Simulation summary

1. rhombohedral InGaO3 (indium gallium oxide) (space group R-3, #148), (0001)-oriented surface, t_film = 14.1 Å: PBE+D3 (remark: doubtful: it includes the strain energy of another functional's geometry) surface energy γ 1.5 J/m^2
2. rhombohedral AuSbTe2 (space group R3m, #160): GGA-PBEsol (remark: without LO-TO splitting) maximum zone-center phonon frequency (no LO-TO splitting) 137 1/cm